First-principles data

Compound	Symmetry	Case	Theory	Remark	¹¹⁵In isotropic hyperfine constant [MHz]	¹¹⁵In anisotropic HF coupling A_aniso (A∥ = A_iso + 2A_aniso) [MHz]
cubic In2O3	-	oxygen vacancy (V(O)), charge +1, spin 1/2, about C1 symmetry, nucleus: In with 6 O at 2.12 to 2.23 Å, 6.75 Å from the atom with the most spin	PBEsol on HSE06 geometries	probably depends on the cell's size; the isotropic part lacks core polarization	166	0.61
GaInO4Zn	P2/m	aluminum-vacancy pair (Al(Zn)–V(Zn)), Ga and Zn ordered in rows, charge 0, spin 1/2, about C1 symmetry, nucleus: In with 6 O at 2.10 to 2.28 Å, 4.62 Å from the atom with the most spin	PBEsol on HSE06 geometries	this charge is never the stable one; the isotropic part lacks core polarization	-45.9	1.29